[PBE0-D3(BJ)/SMD//B3LYP-D4] wet chemical oxidation of the Si-Si bond of Si(OH)3-SiH3 (Si cluster model) with aqueous HOCl, 3 further explicit waters, etchant at 1 mol/L, one-step oxidation (remark: this method missed its lab check): ΔG‡ at 25 °C (maximum rise in G from the reactants or any prior minimum) = 71.1 kJ mol⁻¹, log10 k (Eyring, per bond, k in s⁻¹, 25 °C, 1 M etchant) = 0.3
[ωB97M-V/SMD//B3LYP-D4] cleavage of the Si–N bond of the silicon nitride cluster model Si(NH2)(OH)2-NH2 by HF in aqueous solution, 3 further explicit waters, etchant at 1 mol/L, associative path (remark: this method missed its lab check; ωB97M-V's Si-N barriers are far below those from measured etch rates): ΔG‡ at 25 °C (maximum rise in G from the reactants or any prior minimum) = 24.0 kJ mol⁻¹, log10 k (Eyring, per bond, k in s⁻¹, 25 °C, 1 M etchant) = 8.6